DFT results

formula & system & theory & remark & Bader charge of Al (ground state) [e] & Bader charge of Al (with the core hole, counting its charge) [e] \\
\hline
amorphous Al2O3 with 7.2 OH per nm² & surface Al atom (bonded to 5 O, and to S of the adsorbate; 2.0 Å below the adsorbate-free surface's top heavy atom) beside intact adsorbed EtSH, coverage 0.90 per nm² & r²SCAN on r²SCAN+rVV10 geometries & one small patch, and a learned potential made the glass; the surface is metastable, as it has a lower form & 2.50 & 2.86 \\